monoclinic F6 Rb1 Tl2 W1 (space group C2/m, #12) | r2SCAN+U | m_e*: 0.55 m_0
monoclinic O6 Sr1 Ta2 (space group C2/m, #12) | r²SCAN | incompressibility: 102 GPa
triclinic C11H18EuI2N4O3 (space group P-1, #2) | r2SCAN+rVV10 | volume magnetization μ_0M: 0.18 T
tetragonal Sr1 Zn4 (space group I4/mmm, #139) | r²SCAN | average Bader volume per Sr atom: 19.3 Å³ | average Bader volume per Zn atom: 20.2 Å³
tetragonal In3 Pd4 Ti1 (space group P4/mmm, #123) | r²SCAN | In 5p electron count per atom (filled states): 2.2 | occupied In 5p band center relative to the Fermi level: -3.55 eV
orthorhombic Cu2 Se4 Si1 Zn1 (space group Pmn2_1, #31) | r²SCAN | elastic shear modulus: 31.4 GPa | tensile modulus: 81.9 GPa | Poisson ratio: 0.31 | density ρ: 5.27 g cm⁻³ | K: 70.5 GPa | universal anisotropy index A^U: 0.26; vs lab value: density = 5.22 g/cm³ (orthorhombic)
tetragonal Ag1 Ba2 Bi3 Pd4 (space group P-4m2, #115) | r2SCAN+rVV10 | interband imaginary permittivity ε″ at 3 eV: 8.1 | interband imaginary permittivity ε″ at 5 eV: 6.1
hexagonal Ir1 Nb1 Ni1 (space group P6_3/mmc, #194) | r²SCAN | heat of formation: -0.45 eV atom⁻¹
tetragonal Ba3 Sr1 Zn2 (space group P4mm, #99) | r2SCAN+rVV10 | elastic shear modulus: 10.5 GPa | tensile modulus: 26.0 GPa | Poisson ratio: 0.23 | density ρ: 4.25 g cm⁻³ | K: 16.0 GPa | universal anisotropy index A^U: 0.29
La4RhIr2 (space group C2/m) | r²SCAN | La 5d electron count per atom (filled states): 2.1 | occupied La 5d band center relative to the Fermi level: -2.38 eV | La 4f electron count per atom (filled states): 0.2 | occupied La 4f band center relative to the Fermi level: -2.29 eV | Rh 4d electron count per atom (filled states): 8.4 | occupied Rh 4d band center relative to the Fermi level: -2.35 eV
Sc8Cu2Zn (space group C2/m) | r²SCAN | (ρλ)_max (worst transport axis): 37.5 ×10⁻¹⁶ Ω m² | transport spin polarisation: -2 %
orthorhombic Ca2 Mn1 O3 (space group Immm, #71) | r2SCAN+U | VB1–VB2 splitting in the spin channel of the VBM: 0.22 eV
monoclinic Ba2 K1 La1 S4 (space group P2/m, #10) | r2SCAN+rVV10 | electron effective mass along [101]: 0.37 m_0 | electron effective mass along the b axis: 0.37 m_0 | electron effective mass along [10−1]: 2.9 m_0
orthorhombic C5H9EuN2O8 (space group C222_1, #20) | r2SCAN+rVV10 shifted to the HSE06 gap | photon energy hν at the 1 per micron onset of direct absorption: 3.60 eV | calculated onset–gap separation (E_onset − E_gap): 0.04 eV | photon energy hν at the 10 per micron onset of direct absorption: 8.23 eV | direct optical absorption coefficient α at λ = 589 nm: 0.00 per μm | maximum theoretical PV efficiency for a 0.5-micrometer-thick absorber (direct absorption only): 0.9 %
YPdAl (space group Pbcm) | r²SCAN | Y 4d electron count per atom (filled states): 2.0 | occupied Y 4d band center relative to the Fermi level: -2.16 eV | Pd 4d electron count per atom (filled states): 9.3 | occupied Pd 4d band center relative to the Fermi level: -3.75 eV | Al 3p electron count per atom (filled states): 2.3 | occupied Al 3p band center relative to the Fermi level: -2.87 eV
monoclinic Na4 O8 P2 Pd1 (space group C2/m, #12) | r²SCAN | mean Bader charge on sodium atoms: 0.90 e | mean Bader charge on palladium atoms: 0.83 e | mean Bader charge on phosphorus atoms: 3.83 e | mean Bader charge on oxygen atoms: -1.51 e